Simulation summary

compound; space group; theory; density of states within about 0.4 eV of the Fermi level [states/eV per atom]
YPd6Sb; P4/mmm; DFT (PBEsol); 0.427